First-principles data

When the etch step (*O)2(*SiCl)SiCl + HCl(g) → (*O)(*SiCl)SiCl2 + *OH (HCl breaking the Si-O back bond; O inserted in two of its back bonds) on Cl-terminated Si(100)-(2×1) (one Cl per dimer atom) (computational cell spanning 1.18 nm² in the surface plane) is calculated with r2SCAN+rVV10, the length of the new Si-Cl bond in the product is 2.06 Å and the length of the new O-H bond in the product is 0.97 Å.